Crystal, Symmetry, Theory, Remark, In2AlBP4–Sc2AlBP4 mixing energy (Cm endmembers as reference) [meV/atom]
ScInAlBP4, Cm, DFT (r2SCAN), doubtful: the cell and its end members may not have kept one structure, 6.575